At the hybrid DFT (HSE06) level, Co1 Cr1 Ge1 [P6_3/mmc] shows a heat of formation of 0.02 eV per atom.